When the O$_{\mathrm{i}}$–B$_{\mathrm{Si}}$ center in 4H-SiC (4H polytype, charge -1, Cs symmetry, atom: the defect's O, with 1 C and 1 B as neighbours) is calculated with r²SCAN, the valence angle ∠(C–O–B) is 136 deg.
When the O$_{\mathrm{C}}$–B$_{\mathrm{C}}$ center in C in Fd$\bar{3}$m (charge -2, C1 symmetry, atom: the defect's O, with 1 C and 1 B as neighbours) is calculated with r²SCAN, the valence angle ∠(C–O–B) is 127 deg.